Calculated properties

r2SCAN+rVV10 gives Ta(NMe2)5 adsorbed on amorphous HfO2 with 6.7 OH per nm² (coverage 0.84 per nm², intact) (remark: one small patch, and a learned potential made the glass; a bond of the surface opens) a shortest adsorbate–surface N–Hf distance of 2.41 Å, a shortest adsorbate–surface Ta–O distance of 2.05 Å, a length of the shortest O-H···N H-bond, measured from the surface H atom to the acceptor of 1.78 Å, a largest change in Ta-N bond length on adsorption of 0.353 Å, a largest change in C-N bond length on adsorption of 0.026 Å and a largest change in C-H bond length on adsorption of -0.011 Å.